Computed values

At the MACE-MPA-0 (machine-learned potential) level, Ti₃Ru₂Mg₃ [P6̄2m] (remark: without LO-TO splitting) shows a highest-frequency Γ mode without LO–TO splitting of 307 cm^-1.
At the PET-OMat-S (machine-learned potential) level, NiBiNO [P4/nmm] (remark: without LO-TO splitting) shows a highest-frequency Γ mode without LO–TO splitting of 434 cm^-1.
According to PET-OMat-S (machine-learned potential), Pd₂NiSn [P4/mmm] (remark: without LO-TO splitting) has a highest-frequency Γ mode without LO–TO splitting of 208 cm^-1.
At the PET-OMat-S (machine-learned potential) level, In₂ScB₂N₅ [R3m] (remark: without LO-TO splitting) shows a highest-frequency Γ mode without LO–TO splitting of 1203 cm^-1.